Calculated properties

Crystal & Case & Method & Remark & Result \\
\hline
interstitial H in amorphous Ga-Zn oxide (Ga:Zn = 1:2) & 156-atom sample no. 3 & r2SCAN + transition-state theory & a learned potential made the glass; not checked against measurements & ratio of proton to deuteron diffusivity at 100 °C 3.1 \\
H interstitial in an amorphous In-Hf mixed oxide (In:Hf = 5:1 by moles of metal) & 155-atom sample no. 2 & r2SCAN + transition-state theory & a learned potential made the glass; not checked against measurements & ratio of proton to deuteron diffusivity at 100 °C 1.8; ratio of proton to deuteron diffusivity at 200 °C 1.5; ratio of proton to deuteron diffusivity at 300 °C 1.3; ratio of proton to deuteron diffusivity at 400 °C 1.3 \\
hydrogen interstitial defect in amorphous In-Sn-Zn oxide of metal composition In:Sn:Zn = 3:1:2 & 145-atom sample no. 6 & r2SCAN + transition-state theory & a learned potential made the glass; not checked against measurements & ratio of proton to deuteron diffusivity at 100 °C 3.4; ratio of proton to deuteron diffusivity at 200 °C 2.5; ratio of proton to deuteron diffusivity at 300 °C 2.1; ratio of proton to deuteron diffusivity at 400 °C 1.9 \\
hydrogen interstitial defect in amorphous In-Ga-Zn oxide of metal composition In:Ga:Zn = 1:3:6 & 154-atom sample no. 1 & r2SCAN + transition-state theory & a learned potential made the glass; not checked against measurements & ratio of proton to deuteron diffusivity at 100 °C 2.9; ratio of proton to deuteron diffusivity at 200 °C 2.4; ratio of proton to deuteron diffusivity at 300 °C 2.1; ratio of proton to deuteron diffusivity at 400 °C 1.8 \\
interstitial H in amorphous In2O3 (in cells of 150 atoms) & 150-atom sample no. 6 & r2SCAN + transition-state theory & a learned potential made the glass; not checked against measurements & ratio of proton to deuteron diffusivity at 100 °C 2.2; ratio of proton to deuteron diffusivity at 200 °C 1.9; ratio of proton to deuteron diffusivity at 300 °C 1.8; ratio of proton to deuteron diffusivity at 400 °C 1.7 \\